At the r2SCAN+D3(BJ)-ATM level, tetragonal Ra$_2$TeF$_2$ [No. 139] shows a formation energy of -3.3 eV atom⁻¹. At the r2SCAN level, a Ni substitutional on W (Ni$_{\mathrm{W}}$) (site 2 of 2) in monoclinic WO$_3$ [No. 14] (substituted fraction x = 1/8) shows a substitution energy of 10.5 eV. At the HSE12 level, a 2D slab of In$_2$Te$_5$(II) (1 ML) shows a calculated band gap of 2.0 eV. According to PBEsol+DMFT, a Fe substitutional on Co (Fe$_{\mathrm{Co}}$) in tetragonal Mn$_2$CoAl [No. 99] (substituted fraction x = 1/8) has a maximum PM-phase persistent d-shell moment of 3.410 μB and a largest unscreened (instantaneous) d-shell local moment of 3.602 μB. At the HSE06 level, a (11-20)-oriented film of SrCuAs (around 8 Å in thickness, indices relative to the ordered structure's axes) shows a calculated lowest direct bandgap of 0.908 eV. According to r2SCAN, a Ni substitutional on Te (Ni$_{\mathrm{Te}}$) in orthorhombic TeO$_2$ [No. 19] (doped with 12.5% nickel) has a calculated largest gap near E$_F$ of 1.679 eV and a calculated energy gap between occupied and unoccupied states of 1.679 eV. When undoped TeO2 (P41212) is measured, the optical gap is 3.5 eV. According to HSE06, a Sn substitutional on Ni (Sn$_{\mathrm{Ni}}$) (site 1 of 2) in rhombohedral BaNi$_4$O$_8$ [No. 166] (substituted fraction x = 1/8) (remark: doubtful: the cells may be in different spin or electronic states, so their differences needn't come from the stated change) has a largest local spin magnetic moment μ$_{spin}$ of 0.894 μB. At the MACE-MPA-0+D3(BJ) (machine-learned potential) level, monoclinic Mg$_2$Ge$_3$O$_8$ [No. 12] shows a formation energy of -2.2 eV atom⁻¹.